Calculated properties

At the DFT (r2SCAN) level, HfBe2B10 (space group Cmce) shows a ΔHf of 0.02 eV/atom. At the r2SCAN+rVV10 level, BiSc2AlTe5 (space group Pm) shows a ΔHf of -0.95 eV/atom. At the DFT (r2SCAN) level, orthorhombic CrRu6Ga5 (space group Immm) shows a ΔHf of -0.30 eV/atom. According to DFT (r2SCAN), hexagonal InGa2Ge3 (space group P6/mmm) has a ΔHf of 0.24 eV/atom.